{"compound": "ordered In0.5Al0.5P0.5Sb0.5", "space_group": "R3m", "system": "substitutional germanium on the phosphorus site, 1 out of 7", "method": "DFT-LDA", "remark": "doubtful", "substitution energy E_sub [eV]": 1.28}
{"compound": "hexagonal diamond (C)", "system": "nitrogen on a lattice site, 1 out of 48", "method": "revPBE+D3(BJ)", "remark": "doubtful: it includes the strain energy of another functional's geometry", "substitution energy E_sub [eV]": 4.54}